CsLaSnSe4 in P2_1, no. 4 | r2SCAN+rVV10 | ΔHf: -1.4 eV/atom
SrGeTeS in Pmn2_1, no. 31 | r2SCAN | ΔHf: -1.2 eV/atom
NaBePdBr5 in Pm, no. 6 | r2SCAN+rVV10 | ΔHf: -1.0 eV/atom
KBa2H2I3 in I4mm, no. 107 | r2SCAN | ΔHf: -1.5 eV/atom
LaScN2 in R-3m, no. 166 | r2SCAN+rVV10 | ΔHf: -1.7 eV/atom
MgPd2Pb in Fm-3m, no. 225 | PBEsol | ΔHf: -0.5 eV/atom
Ti2SiAsTe2 in P-4m2 | rev-vdW-DF2 | ΔHf: -0.6 eV/atom
Cd2ZnTeO6 in P2_1/c, no. 14 | r2SCAN | ΔHf: -1.3 eV/atom
RbTlI2 in P4/mmm, no. 123 | r2SCAN+rVV10 | ΔHf: -1.2 eV/atom
Sr2InSbO6 in P2_1/c, no. 14 | r2SCAN | ΔHf: -2.4 eV/atom
Li2PbSn2 in I4/mmm, no. 139 | r2SCAN+rVV10 | ΔHf: -0.2 eV/atom
SbAsO4 in P2_1/m, no. 11 | HSE06 | ΔHf: -1.3 eV/atom
calcium fluoride (CaF2) in Fm-3m, no. 225 | r2SCAN+rVV10 | ΔHf: -4.3 eV/atom [lab value: formation enthalpy = -1220 kJ/mol (298 K)]
Cs2TaSbO6 in P2_1/m, no. 11 | r2SCAN | ΔHf: -2.2 eV/atom
BeGa2I4 in P2_1, no. 4 | r2SCAN | ΔHf: -0.5 eV/atom
MnIrGa in I-4m2, no. 119 | r2SCAN | ΔHf: -0.4 eV/atom